Calculated properties

According to r²SCAN+rVV10, Au(111) on tetragonal zirconia-type HfO$_{2}$(101) (remark: this method failed a lab check: a work of adhesion's change between two substrates) has an interfacial cleavage energy of 0.700 J/m2, a min(W$_{sep}$, 2γ_metal) of 0.704 J/m2 and a Young's contact angle of 115 degrees.

According to r²SCAN+rVV10, a KInTe$_{2}$(211)/SbI$_{3}$(10$\bar{1}$1) stack has a work of separation (WoS) of 0.325 J/m2, a d$_{min}$ (film–substrate) of 2.93 Å and an interfacial dipole shift of -0.595 eV.

According to r²SCAN+rVV10, an AlP(110)/BaSrTi$_{2}$O$_{6}$(100) [perovskite (110)] stack has a work of separation (WoS) of 1.56 J/m2, a d$_{min}$ (film–substrate) of 1.82 Å and an interfacial dipole shift of 2.20 eV.

According to r²SCAN+rVV10, a Tm$_{2}$O$_{3}$(110)/ZrOS(110) stack has a work of separation (WoS) of 1.39 J/m2, a d$_{min}$ (film–substrate) of 1.95 Å and an interfacial dipole shift of -2.27 eV.

According to r²SCAN+rVV10, Pm-3m RuAl(110) on Ia-3 Y2O3(110) (remark: this method failed a lab check: work of separation) has a work of separation (WoS) of 1.37 J/m2.

According to r²SCAN+rVV10, a MgBe$_{2}$N$_{2}$(10$\bar{1}$1)/WSe$_{2}$(0001) stack, lattice match 2 has a work of separation (WoS) of 0.413 J/m2, a d$_{min}$ (film–substrate) of 2.75 Å and an interfacial dipole shift of -0.00214 eV.

At the r²SCAN+rVV10 level, a cubic CdS(110)/monoclinic Ga$_{2}$O$_{3}$(100) stack, lattice match 2 shows a work of separation (WoS) of 0.453 J/m2, a d$_{min}$ (film–substrate) of 2.36 Å and an interfacial dipole shift of 0.233 eV.

According to r²SCAN+rVV10, a BiNbO$_{4}$(110)/BAs(110) stack has a work of separation (WoS) of 1.90 J/m2, a d$_{min}$ (film–substrate) of 1.41 Å and an interfacial dipole shift of -1.06 eV.

At the r²SCAN+rVV10 level, a NdGa$_{2}$(0001)/BaMg$_{2}$Sb$_{2}$(0001) stack (remark: this method failed a lab check: work of separation) shows a work of separation (WoS) of 1.40 J/m2.

According to r²SCAN+rVV10, a Nb$_{2}$O$_{5}$(100)/TlF(100) stack has a work of separation (WoS) of 0.685 J/m2, a d$_{min}$ (film–substrate) of 2.10 Å and an interfacial dipole shift of 1.86 eV.

According to r²SCAN+rVV10, a SrPd$_{2}$(111)/Ni$_{2}$B(110) stack has a work of separation (WoS) of 2.58 J/m2, a d$_{min}$ (film–substrate) of 2.15 Å and an interfacial contact potential of -1.65 eV.

At the r²SCAN+rVV10 level, Pm-3m YB6(110) on Pm-3m FeRh(110) shows a work of separation (WoS) of 3.40 J/m2, a d$_{min}$ (film–substrate) of 2.20 Å and an interfacial contact potential of -1.21 eV.

At the r²SCAN+rVV10 level, a Ti$_{3}$AlN(100)/Ti$_{3}$AlC(100) stack shows a work of separation (WoS) of 4.71 J/m2, a d$_{min}$ (film–substrate) of 2.07 Å and an interfacial contact potential of -0.541 eV.

According to r²SCAN+rVV10, P-6m2 MoP(10-11) on Fm-3m Au(111), fit 4 has a work of separation (WoS) of 2.56 J/m2, a d$_{min}$ (film–substrate) of 2.49 Å and an interfacial contact potential of -0.937 eV.

According to r²SCAN+rVV10, a hexagonal NbN(10$\bar{1}$0)/Nb$_{3}$Se$_{4}$(10$\bar{1}$0) stack has a work of separation (WoS) of 1.50 J/m2, a d$_{min}$ (film–substrate) of 2.00 Å and an interfacial contact potential of 1.78 eV.

According to r²SCAN+rVV10, F-43m GaP(110) on R-3m Bi2Te3(0001), fit 2 has a work of separation (WoS) of 0.287 J/m2, a d$_{min}$ (film–substrate) of 3.22 Å and an interfacial dipole shift of 0.306 eV.

According to r²SCAN+rVV10, a Se(10$\bar{1}$0)/cubic CdSe(111)A stack has a work of separation (WoS) of 0.298 J/m2, a d$_{min}$ (film–substrate) of 2.34 Å and an interfacial dipole shift of -0.198 eV.

According to r²SCAN+rVV10, a CaAg(111)/TiC(100) stack has a work of separation (WoS) of 1.71 J/m2, a d$_{min}$ (film–substrate) of 2.26 Å and an interfacial contact potential of -1.49 eV.

According to r²SCAN+rVV10, an Al(111)/Ba$_{2}$ZnBi$_{2}$(010) stack (remark: this method failed a lab check: work of separation) has a work of separation (WoS) of 0.806 J/m2.

At the r²SCAN+rVV10 level, a PrAlO$_{3}$(10$\bar{1}$4)/Si(110) stack shows a work of separation (WoS) of 1.92 J/m2, a d$_{min}$ (film–substrate) of 1.75 Å and an interfacial dipole shift of -1.69 eV.

According to r²SCAN+rVV10, an YCuO$_{2}$(10$\bar{1}$0)/CaH$_{2}$(001) stack has a work of separation (WoS) of 1.08 J/m2, a d$_{min}$ (film–substrate) of 1.96 Å and an interfacial dipole shift of 0.771 eV.

At the r²SCAN+rVV10 level, Immm Na2PtO2(001) on C2/m Ga2O3(100) shows a work of separation (WoS) of 1.10 J/m2, a d$_{min}$ (film–substrate) of 1.99 Å and an interfacial dipole shift of -1.90 eV.

At the r²SCAN+rVV10 level, a CuGaS$_{2}$(110)/Sr$_{2}$SnS$_{4}$(100) stack shows a work of separation (WoS) of 0.681 J/m2, a d$_{min}$ (film–substrate) of 2.28 Å and an interfacial dipole shift of 1.88 eV.

According to r²SCAN+rVV10, a ZnGeP$_{2}$(110)/AgAlS$_{2}$(110) stack has a work of separation (WoS) of 0.862 J/m2, a d$_{min}$ (film–substrate) of 2.16 Å and an interfacial dipole shift of -0.187 eV.

At the r²SCAN+rVV10 level, a ScSe(100)/La$_{2}$TiO$_{5}$(100) stack (remark: this method failed a lab check: work of separation) shows a work of separation (WoS) of 1.52 J/m2.

At the r²SCAN+rVV10 level, Cr(110) on W-terminated WC(0001) shows an interfacial cleavage energy of 4.89 J/m2, a min(W$_{sep}$, 2γ_metal) of 4.89 J/m2, a Young's contact angle of 55.8 degrees and an interfacial separation of 2.32 Å.

According to r²SCAN+rVV10, a Ta$_{3}$Al$_{2}$C(100)/Ti$_{3}$Al(0001) stack has a work of separation (WoS) of 4.40 J/m2, a d$_{min}$ (film–substrate) of 2.04 Å and an interfacial contact potential of -0.110 eV.

At the r²SCAN+rVV10 level, Im-3m Na(100) on Im-3m Ta(100) shows a work of separation (WoS) of 1.06 J/m2, a d$_{min}$ (film–substrate) of 3.34 Å and an interfacial contact potential of -1.23 eV.

According to r²SCAN+rVV10, a MgPdF$_{6}$(01$\bar{1}$2)/cubic HfO$_{2}$(110) stack has a work of separation (WoS) of 0.712 J/m2, a d$_{min}$ (film–substrate) of 2.09 Å and an interfacial dipole shift of 1.57 eV.

At the r²SCAN+rVV10 level, Na(110) on TaN-terminated Ta$_{2}$N(10$\bar{1}$1) shows an interfacial cleavage energy of 1.16 J/m2, a min(W$_{sep}$, 2γ_metal) of 0.526 J/m2, a Young's contact angle of 0 degrees and an interfacial separation of 2.12 Å.

At the r²SCAN+rVV10 level, a BaSb$_{2}$O$_{6}$(11$\bar{2}$0)/FeSe$_{2}$(001) stack shows a work of separation (WoS) of 1.38 J/m2, a d$_{min}$ (film–substrate) of 1.85 Å and an interfacial dipole shift of -0.343 eV.

According to r²SCAN+rVV10, Cu(001) on AlF$_{3}$(10$\bar{1}$0) (remark: this method failed a lab check: a work of adhesion's change between two substrates) has an interfacial cleavage energy of 0.230 J/m2, a min(W$_{sep}$, 2γ_metal) of 0.225 J/m2 and a Young's contact angle of 153 degrees.